Crystal  Space group  Theory  Volume [Å³ per atom]
SnTaGe2  #26  HSE12  22